Simulation summary

rev-vdW-DF2 run on CH3CH2I adsorbed on Ru(0001) precovered with 5.9 CH3 per nm², 1.02 nm² cell finished: net Bader charge of the adsorbate = 0.03 e, ΔΦ (after minus before adsorption) = -0.19 eV, highest harmonic vibrational frequency of the adsorbate = 3058 1/cm